DFT results

compound & space group & case & functional & result \\
\hline
LuScNb2Si2 & Ima2 & - & r2SCAN+SOC & density of states within about 0.4 eV of the Fermi level 0.680 states/eV per atom \\
W2CrTe4Se2 & P3m1 & spins alternating (10-10) planes & r2SCAN+rVV10 & density of states within about 0.4 eV of the Fermi level 0.355 states/eV per atom; largest spin moment on one atom 2.639 μB \\
La2Cu2O5 & Pbam & +2.4% biaxial strain in the (001) plane & DFT (PBEsol) & density of states within about 0.4 eV of the Fermi level 0.257 states/eV per atom; energy relative to the unstrained cell 9.925 meV/atom; mean in-plane stress, positive in tension 4.935 GPa \\
BaAg$_{2}$IrF$_{8}$ & P2/m, #10 & - & optPBE-vdW & density of states within about 0.4 eV of the Fermi level 0.505 states/eV per atom; spin polarisation near the Fermi level -33.44 %; largest spin moment on one atom 0.581 μB \\
ordered Ta$_{0.5}$Nb$_{0.5}$S$_{2}$ & P-3m1, #164 & +1% biaxial strain in the (0001) plane & HSE06+D3(BJ) & density of states within about 0.4 eV of the Fermi level 0.575 states/eV per atom; energy relative to the unstrained cell 2.978 meV/atom; mean in-plane stress, positive in tension 2.752 GPa \\
AgAuIn$_{4}$ & Amm2, #38 & - & BEEF-vdW & density of states within about 0.4 eV of the Fermi level 0.352 states/eV per atom \\
Sn$_{2}$Si$_{5}$C$_{4}$Ge$_{3}$ & R3m, #160 & at 1.5 GPa & GFN1-xTB (tight binding) & density of states within about 0.4 eV of the Fermi level 0.236 states/eV per atom \\
tantalum digermanide & Fddd, #70 & - & r2SCAN meta-GGA & density of states within about 0.4 eV of the Fermi level 0.406 states/eV per atom \\
Au$_{8}$InSn$_{2}$ & C2/m, #12 & -0.75% biaxial strain in the (001) plane & r2SCAN meta-GGA & density of states within about 0.4 eV of the Fermi level 0.315 states/eV per atom \\
MgSc$_{5}$Mn$_{3}$Ni$_{3}$ & Imm2, #44 & - & HSE06 hybrid DFT & density of states within about 0.4 eV of the Fermi level 0.299 states/eV per atom; spin polarisation near the Fermi level 73.77 %; largest spin moment on one atom 4.389 μB \\
ordered PtS$_{1.25}$Te$_{0.75}$ & Pm, #6 & - & DFT-LDA & density of states within about 0.4 eV of the Fermi level 0.296 states/eV per atom \\
LaY$_{3}$Ag$_{4}$O$_{4}$ & I4mm, #107 & -2% biaxial strain in the (100) plane & r2SCAN meta-GGA & density of states within about 0.4 eV of the Fermi level 0.190 states/eV per atom; energy relative to the unstrained cell 8.324 meV/atom; mean in-plane stress, positive in tension -3.467 GPa \\
Ti4S6SeTe & P3m1 & - & r2SCAN+rVV10 & density of states within about 0.4 eV of the Fermi level 0.325 states/eV per atom \\
4Hb-tantalum disulfide & - & +1% biaxial strain in the (0001) plane & DFT-LDA & density of states within about 0.4 eV of the Fermi level 0.542 states/eV per atom \\
triiron boride & I-42m, #121 & - & MVS & density of states within about 0.4 eV of the Fermi level 0.534 states/eV per atom; spin polarisation near the Fermi level -35.75 %; largest spin moment on one atom 2.552 μB \\
Mg6ZnAl & Cmmm & Cmmm order & r2SCAN meta-GGA & density of states within about 0.4 eV of the Fermi level 0.364 states/eV per atom; energy relative to the P4/mmm order 1.287 meV/atom \\